Simulation summary

Within r2SCAN, NbRh4Ga5 (P4/mmm) is found to have a reflectivity (450 nm) of 46 %, a reflectivity (550 nm) of 49 %, a reflectivity (633 nm) of 52 % and a reflectivity (650 nm) of 53 %.
Ta2NiP (P2_1/m, No. 11) was studied in r2SCAN, where its Ni-site Vzz equals -2.12 ×10²¹ V/m², its ηQ(Ni) equals 0.66, its Ni quadrupolar coupling constant CQ (absolute value) equals 8.29 MHz, its Ni NQR frequency ν_NQR (highest line) equals 4.43 MHz, its P-site Vzz equals 0.90 ×10²¹ V/m² and its ηQ(P) equals 0.78.